Calculated properties

Ba2SrPd (Immm) / r²SCAN+rVV10 / zz component of the Ba electric-field-gradient tensor in its principal axis system: 3.26 ×10²¹ V/m² / η of the EFG at Ba: 0.86 / Ba quadrupolar coupling constant CQ (absolute value): 18.6 MHz / highest nuclear quadrupole resonance frequency of barium: 10.4 MHz / zz component of the Sr electric-field-gradient tensor in its principal axis system: -6.87 ×10²¹ V/m² / η of the EFG at Sr: 0.08